Computed values

According to vdW-DF-C09, orthorhombic Co3Pt2Cu3Al8 (space group No. 25) (remark: doubtful: the smearing may have much effect on the result) has a near-E_F spin polarization of 0.63 % and a maximum site-projected spin moment of 0.341 μB.